DFT results

At the DFT (LDA) level, wurtzite-type AlN containing Hf at 6.25% of cation sites and charge-balancing cation vacancies at 2.08% of cation sites (cell and ions relaxed to zero stress, single Al44Hf3N48 SQS cell) (remark: the same calculation in r2SCAN+rVV10 missed its lab check) shows an optical permittivity perpendicular to c of 4.69 and an optical permittivity along c of 4.93.

At the DFT-PBEsol level, wurtzite GaN with Zn on 8.33% of the cation sites and Si on 8.33% of the cation sites ((0001) film at 0% biaxial strain, one quasi-random Ga40Zn4Si4N48 cell) (remark: the same calculation in r2SCAN+rVV10 missed its lab check) shows an optical permittivity perpendicular to c of 5.83 and an optical permittivity along c of 6.05.

According to DFT-PBEsol, Zn/Zr co-substituted wurtzite Al0.75Sc0.25N with cation-site fractions of 8.33% Zn and 8.33% Zr (cell and ions relaxed to zero stress, single Al28Sc12Zr4Zn4N48 SQS cell) (remark: the same calculation in r2SCAN+rVV10 missed its lab check) has an optical permittivity perpendicular to c of 5.77 and an optical permittivity along c of 6.14.

According to DFT-r2SCAN, wurtzite Al0.75Sc0.25N containing 8.33 at.% lanthanum relative to total cations ((0001) film, +1% epitaxial strain, one Al32Sc12La4N48 SQS supercell) (remark: the same calculation in r2SCAN+rVV10 missed its lab check) has an optical permittivity perpendicular to c of 5.26 and an optical permittivity along c of 5.41.

According to DFT-r2SCAN, wurtzite GaN with Li on 12.5% of the cation sites and P on 12.5% of the cation sites (stress-free, one quasi-random Ga36Li6P6N48 cell) (remark: the same calculation in r2SCAN+rVV10 missed its lab check) has an optical permittivity perpendicular to c of 5.26 and an optical permittivity along c of 5.42.

According to r2SCAN+rVV10, In/La co-substituted wurtzite AlN with cation-site fractions of 8.33% In and 8.33% La (cell and ions relaxed to zero stress, single Al40In4La4N48 SQS cell) (remark: this method missed its lab check) has an optical permittivity perpendicular to c of 4.90 and an optical permittivity along c of 5.03.

At the DFT-r2SCAN level, Ca/Ti co-substituted wurtzite AlN with cation-site fractions of 8.33% Ca and 8.33% Ti ((0001) film, -3% epitaxial strain, one Al40Ca4Ti4N48 SQS supercell) (remark: the same calculation in r2SCAN+rVV10 missed its lab check) shows an optical permittivity perpendicular to c of 4.66 and an optical permittivity along c of 4.98.

According to DFT-r2SCAN, Zn/Si co-substituted wurtzite AlN with cation-site fractions of 4.17% Zn and 4.17% Si (cell and ions relaxed to zero stress, single Al44Zn2Si2N48 SQS cell) (remark: the same calculation in r2SCAN+rVV10 missed its lab check) has an optical permittivity perpendicular to c of 4.24 and an optical permittivity along c of 4.43.

According to r2SCAN+rVV10, wurtzite AlN co-doped with Mg on 2.08% of cation sites and O on 2.08% of anion sites (cell and ions relaxed to zero stress, single Al47MgN47O SQS cell) (remark: this method missed its lab check) has an optical permittivity perpendicular to c of 4.16 and an optical permittivity along c of 4.35.

At the DFT-r2SCAN level, wurtzite AlN with Zn on 8.33% of the cation sites and Ti on 8.33% of the cation sites ((0001) film at -2% biaxial strain, one quasi-random Al40Zn4Ti4N48 cell) (remark: the same calculation in r2SCAN+rVV10 missed its lab check) shows an optical permittivity perpendicular to c of 4.65 and an optical permittivity along c of 5.07.

At the DFT-HSE06 level, Sr/Si co-substituted wurtzite GaN with cation-site fractions of 8.33% Sr and 8.33% Si (cell and ions relaxed to zero stress, single Ga40Sr4Si4N48 SQS cell) (remark: the same calculation in r2SCAN+rVV10 missed its lab check) shows an optical permittivity perpendicular to c of 5.16 and an optical permittivity along c of 5.31.

According to DFT-HSE06, wurtzite-type ZnO (unstrained) (remark: the same calculation in r2SCAN+rVV10 missed its lab check) has an optical permittivity perpendicular to c of 3.72 and an optical permittivity along c of 3.78.